DFT results

Compound  Symmetry  Case  Functional  Remark  Result
Ti2V3Mo  #166  -  DFT (PBEsol)  without LO-TO splitting  highest optical phonon frequency at Γ 378 1/cm
MgAsP  Pna21  -  mBEEF  doubtful: it includes the strain energy of another functional's geometry  formation energy per atom -0.4 eV atom⁻¹
D022 NbPd3  -  at 4 GPa  AM05  -  mean density of states in a window of roughly ±0.2 eV centred on EF 0.454 states/eV per atom; mean Fermi velocity ⟨vF⟩ 4.666 10⁵ m/s
SrCa3O12  C2  -  DFT (PBEsol)  -  harmonic average of the effective mass of holes over crystal directions 2.095 m_e; optical transition energy (median) 9.748 eV